formula, space group, functional, result
michenerite (PdBiTe), -, r2SCAN+rVV10, "surface energy of the most stable facet and termination 0.56 J/m²; Φ (lowest-energy face, lowest-energy termination) 4.52 eV"
tetragonal In4AsSe3, I4/mmm, r2SCAN+rVV10, shear modulus of elasticity 28 GPa; elastic modulus 73 GPa